Task: estimate the HSEsol result for a 2D sheet of In$_2$Si$_2$TeS$_5$.
Answer: directionally averaged hole effective mass (harmonic mean) 0.540 mₑ

Q: What does DFT (r2SCAN) give for Pb$_8$Se$_3$Te$_2$S$_3$ [#10]?
A: The directionally averaged hole effective mass (harmonic mean) is 0.122 mₑ and the median of the optical transition energies is 2.777 eV.